Within PBE, ordered Sn₀.₂Si₀.₈C [P3m1, no. 156] (+1.5% biaxial strain parallel to (0001)) is found to have a computed minimum direct band gap of 2.493 eV.
Sn₂Ge₅C [P3m1, no. 156] was studied in PBE, where its V/N equals 24.1 A^3/atom.
ordered AlIn₀.₅Ga₀.₅O₃ [R3, no. 146] was studied in PBE0@PBE, where its computed minimum direct band gap equals 5.231 eV.
Within PBEsol, titanium niobium nitride (Ti₄NbN₅) [Immm, no. 71] is found to have a D_calc of 6.155 g/cm3, an average nearest-neighbor distance of 2.104 Å, an a-axis length of 2.997 Å, a length of lattice vector b of 4.248 Å, a unit-cell edge length c of 15.02 Å and an average distance from the Nb site to its 6 nearest neighbors of 2.154 Å.